First-principles data

According to r2SCAN+rVV10, an inhibitor layer of 1,3-dimethylimidazol-2-ylidene (bound by IMe → C5H7N2* + ½ H2) on bare Ru(0001) (1.57 nm² cell, 0.6 molecules per nm²) has a mean C-Ru bond length to the surface of 2.09 angstrom, a mean q$_B$ of the largest adsorbed fragment of each molecule of -0.17 e and a change in cell dipole moment relative to the uninhibited surface, positive with the positive end outward of 0.89 e Å.